Computed values

r²SCAN gives B2 ruthenium aluminide (Pm-3m, cubic) (+2.4% (001) biaxial strain) a density of states within about 0.2 eV of the Fermi level of 0.765 states/eV per atom, a mean Fermi velocity of 5.702 10⁵ m/s, an energy relative to the unstrained cell of 16.41 meV/atom and a mean in-plane stress, positive in tension of 8.145 GPa. GGA-PBEsol gives Fe5Co2 (Fmmm) (+2.4% biaxial strain in the (001) plane, other dimensions held) (remark: doubtful) a density of states within about 0.2 eV of the Fermi level of 0.734 states/eV per atom and an energy relative to the unstrained cell of 15.93 meV/atom. GGA-PBEsol gives orthorhombic NbRu<sub>3</sub>Al<sub>2</sub> (Cmmm, orthorhombic) a density of states within about 0.2 eV of the Fermi level of 0.364 states/eV per atom. As measured, unstrained Ni3Fe (Cu3Au type, Pm-3m) has an ordered moment of 2.99 μB (for Fe, ordered state). GGA-PBE predicts that awaruite (Ni<sub>3</sub>Fe) (-1.2% (001) biaxial strain) has a density of states within about 0.2 eV of the Fermi level of 0.729 states/eV per atom, a mean Fermi velocity of 3.295 10⁵ m/s, a spin polarisation near the Fermi level of -59.27 % and a largest spin moment on one atom of 2.849 μB. PBE+D3 predicts that an ultrathin sheet of lanthanum diiodide (in-plane strain: +3.2%, biaxial) has a density of states within about 0.2 eV of the Fermi level of 0.479 states/eV per atom, an energy relative to the unstrained cell of 20.32 meV/atom and a mean in-plane stress, positive in tension of 1.879 N/m. LDA predicts that tetragonal Sr₂HfNbO₆ (No. 123) has a density of states within about 0.2 eV of the Fermi level of 0.214 states/eV per atom. WC gives orthorhombic ordered W<sub>0.5</sub>Mo<sub>0.5</sub>RuCo<sub>2</sub> (Amm2, orthorhombic) a density of states within about 0.2 eV of the Fermi level of 0.777 states/eV per atom. GGA-PBE predicts that 211 MAX phase vanadium aluminum carbide (+2% uniaxial strain parallel to [0001]) has a density of states within about 0.2 eV of the Fermi level of 0.566 states/eV per atom.